Computed values

- CuNiSrSi in P-6m2, no. 187, silver incorporated on the copper sublattice (Ag_Cu), 1 in 8: HSE06 (remark: doubtful: it includes the strain energy of another functional's geometry) substitutional energy 0.61 eV
- Ca2MgCu4Si3 in P-4m2, Sb substituting for Si (4-fold site), 1 in 12: r2SCAN+SOC substitutional energy -0.55 eV